Calculated properties

Crystal  Space group  Method  Result
La2SnO  P4/nmm  Boltzmann equation in r2SCAN  r2SCAN BTE coherent share of κ_lat at 300 K 1.62 %; mean ratio of phonon line width to phonon frequency at 300 K (DFT-BTE, r2SCAN) 1.31 %
BaCdO2  Pnma  Boltzmann equation in r2SCAN  r2SCAN BTE coherent share of κ_lat at 300 K 8.92 %; max-to-min anisotropy ratio of the phonon thermal conductivity at 300 K from r²SCAN BTE calculations 1.15; smallest principal value of the lattice thermal conductivity tensor at 300 K from the Boltzmann transport equation with r²SCAN 3.48 W/m-K; mean ratio of phonon line width to phonon frequency at 300 K (DFT-BTE, r2SCAN) 3.84 %; average lattice thermal conductivity at 300 K (r2SCAN) 3.7 W/m-K